Task: estimate the rev-vdW-DF2 result for the elementary step NCCN* → 2CN* on the Ir(111) surface (remark: not checked against measurements).
Answer: reaction energy with each species adsorbed separately -0.45 eV

Task: estimate the r²SCAN+rVV10//rev-vdW-DF2 result for the reaction SiHOC(CH3)(CHC(CH3)(O))* → SiOC(CH3)(CHC(CH3)(O))* + H* on Cu(111) (remark: not checked against measurements).
Answer: reaction energy with each species adsorbed separately 0.15 eV

Q: What does rev-vdW-DF2 give for Rh(CH2CHCHCH)(ads) → Rh(ads) + CH2CHCHCH(ads) on Rh(111) (remark: this method puts whole depositions too far uphill)?
A: The reaction energy with each species adsorbed separately is 0.23 eV.

Task: estimate the PBE0-D3(BJ) on r²SCAN+rVV10 geometries result for the reaction Si-H + HF → Si-F + H2 of one molecule with one Si-H bond in amorphous silicon nitride with excess silicon and 13 at.% incorporated H (SiN:H, simulated as Si52N56H16) (cleavage of one 1.49 Å bond chosen for a low-lying product, between an attacked Si bonded to 1 H and 3 N and a leaving H bonded to 1 Si) (remark: the same calculation in r2SCAN+rVV10 missed its lab check on reaction energies; the glass is a bond-switching model).
Answer: ΔE_rxn (vs. free molecule + empty glass, by-product removed to the gas phase, negative = favourable) -1.38 eV

Q: What does r²SCAN+rVV10 give for the reaction [C2H2N3]* + Ru(EtCp)2 → EtCp* + [C2H2N3]Ru(EtCp) (Ru(EtCp)2 = bis(ethylcyclopentadienyl)ruthenium) at a full inhibitor layer of 1,2,4-triazole (bound by triazole + OH* → C2H2N3* + H2O; 3.4 per nm²) on amorphous SiO2 with 4.1 OH per nm² (1.45 nm² cell) (remark: not checked against measurements; one patch of a glass that a learned potential made; the by-product is still bonded; the slab has a lower form)?
A: The reaction energy from separated reactants to an intermediate with the byproduct still bound is 1.19 eV.

Task: estimate the optB88-vdW//r²SCAN+rVV10 result for the reaction O-H* + hexyne → O-(hexyne·H)* (hexyne = 3-hexyne) on hydroxylated monoclinic ZrO2 (-111) surface with a bridging OH density of 4.5 nm⁻² (in-plane cell area 1.33 nm²) (remark: not checked against measurements).
Answer: ΔEr for forming the adsorbed products from the non-interacting reactants, with the surface annealed -1.20 eV

Task: estimate the r²SCAN+rVV10 result for the reaction SiCl2(g) → SiCl2* (addition to dangling bonds; the Si atom bridges the two sites) at two neighbouring atoms of a step's edge (bare Si and bare Si) on H-precovered 4H-SiC(000-1) surface with bilayer steps, bare only where the reaction needs open sites (in-plane supercell area 2.62 nm²) (remark: not checked against measurements; a structure isn't fully relaxed; its electronic state is in doubt).
Answer: energy change on going from the separated reactants to the product -3.41 eV

Q: What does optB88-vdW//rev-vdW-DF2 give for the reaction Ir(acac)* → Ir(CH3C(O)CHC(CH2)O)* + H* on Al/Ir-terminated IrAl(110) (acac: acetylacetonate) (remark: this method puts whole depositions too far uphill)?
A: The reaction energy with each species adsorbed separately is -0.40 eV.

Q: What does r²SCAN+rVV10 give for the reaction Si-H* + HfCp2Me2 → Si-Hf(C5H5)2Me* + CH4 (HfCp2Me2 = bis(cyclopentadienyl)dimethylhafnium) on H-passivated Si(100)-2×1 with each dimer atom bonded to one H (in-plane cell area 1.18 nm²) (remark: not checked against measurements)?
A: The adsorbed-product state energy with respect to the isolated reactants is -1.18 eV, the ΔEr for non-interacting reactants going to non-interacting products is -1.00 eV and the reaction energy for desorption of the gaseous product is 0.17 eV.

Task: estimate the rev-vdW-DF2 result for the reaction P2* → 2 P* on Al-terminated Al3Ta(110) (remark: not checked against measurements).
Answer: reaction energy with each species adsorbed separately 0.24 eV

Q: What does optB88-vdW//rev-vdW-DF2 give for the elementary step cyclo[CH(SiI3)CHCHCHCH]_ads → Cp_ads + SiI3_ads at the silicon-terminated CoSi2(111) surface (remark: not checked against measurements)?
A: The reaction energy with each species adsorbed separately is -0.54 eV.

Q: What does optB88-vdW//rev-vdW-DF2 give for the elementary step cyclo[C(CHCH3)CHCH(O)CHCHCH]* + O* -> cyclo[C(CHCH2)CHCH(O)CHCHCH]* + OH* on the Mo(111) surface (remark: not checked against measurements)?
A: The reaction energy with each species adsorbed separately is 0.31 eV.